Computed values

Nb12TaMo3 (Amm2) | DFT-r2SCAN | density of states within about 0.4 eV of the Fermi energy: 1.140 states/eV per atom | mixing energy relative to Nb3Mo and Nb3Ta in the I4/mmm structure: -0.899 meV per atom